Simulation summary

SrZnSi in P-6m2 was studied in r2SCAN, where its density of states within about 0.4 eV of the Fermi energy equals 0.308 states/eV per atom, its shear modulus (VRH average) equals 40.92 GPa, its Young's modulus (Voigt–Reuss–Hill average) equals 98.33 GPa, its elastic stiffness coefficient c11 equals 132.0 GPa, its elastic stiffness coefficient c12 equals 33.99 GPa and its elastic stiffness coefficient c13 equals 18.56 GPa. Within r²SCAN+rVV10, a neutral Si vacancy in Ba3Fe3Si2TaO14 in P321 (46-atom cell, from the pure elements) (remark: not the ground state) is found to have a defect formation enthalpy ΔHf of 11.81 eV. Cs₃Ag₃AsP in R3m was studied in PET-OMat-S+D3(BJ) (machine-learned potential), where its K0 equals 20 GPa. Within vdW-DF2, substitutional tin on the aluminum site in ordered Ga₀.₈Al₀.₂As₀.₈Sb₀.₂ in R3m (substituted fraction x = 1/4) (remark: doubtful: it includes the strain energy of another functional's geometry) is found to have an energy of substitution of 1.41 eV. Within HSEsol, the (110) surface of CrNi5Zn4 in P4/mmm (5.5 Å film) (remark: doubtful: the cells may be in different spin or electronic states, so their differences needn't come from the stated change) is found to have a workfunction of 4.59 eV. A neutral vacant germanium site (site 2 of 5) in Ti₅Pt₄NiGe₅ in Cm (simulation box of 45 atoms) was studied in r²SCAN+rVV10, where its total spin magnetic moment of the cell equals 2 Bohr magnetons and its max. atomic spin moment ms equals 0.270 Bohr magnetons. Substitutional nickel on the copper site in ScCuSe₂ in P3m1 (substituted fraction x = 1/9) was studied in HSE06, where its computed widest gap in the density of states around EF equals 1.341 eV and its computed occupied-unoccupied gap equals 0.000 eV. A (11-20)-oriented surface of CsTlTe in P3m1 (12.4 Å thick film) was studied in LDA, where its valence band maximum below the vacuum level equals 3.95 eV. A neutral vacant tungsten site in Ti₅WRu₄ in P4/mmm (relative to the pure elements, supercell of 40 atoms) was studied in PET-OMAD-S (machine-learned potential), where its defect formation enthalpy ΔHf equals 1.76 eV. Pd₂GaS₃ in Cm was studied in rSCAN (remark: doubtful: it includes the strain energy of another functional's geometry), where its formation energy per atom equals -0.52 eV per atom. Within rev-vdW-DF2, a neutral vacant silicon site in TaSiC₂ in P-4m2 (relative to the pure elements, supercell of 32 atoms) (remark: doubtful: it includes the strain energy of another functional's geometry) is found to have a defect formation enthalpy ΔHf of 5.12 eV. Within HSE06, a neutral vacant aluminum site (site 3 of 3) in IrRh₄Al₅ in P4/mmm (relative to the pure elements, supercell of 40 atoms) (remark: doubtful: it includes the strain energy of another functional's geometry) is found to have a defect formation enthalpy ΔHf of 2.54 eV. Within HISS, Pt₂Au₁₃ in P-1 is found to have a density of states within about 0.4 eV of the Fermi energy of 0.224 states/eV per atom. Within PBEsol, a neutral vacant copper site in Y₂CuSe in R-3m (relative to the pure elements, supercell of 28 atoms) is found to have a defect formation enthalpy ΔHf of 0.36 eV. Within HISS, RaAs₂O₆ in P-31m is found to have a computed widest gap in the density of states around EF of 6.152 eV and a computed occupied-unoccupied gap of 6.152 eV. Bi substituting for Hf (next to 6 Se) in a sheet of Hf3Zr2S4Se6 (1 in 6) was studied in TASK (remark: doubtful: the moment doesn't fit the electron count, so bands are partly filled on this k-mesh), where its computed widest gap in the density of states around EF equals 1.367 eV and its computed occupied-unoccupied gap equals 0.000 eV.